* Zr23TcN12 (Pmm2), no spin: DFT-r2SCAN ρ 6.86 g/cm^3, crystal binding energy relative to isolated atoms 6.73 eV/atom, DOS at E_F 0.389 per eV per atom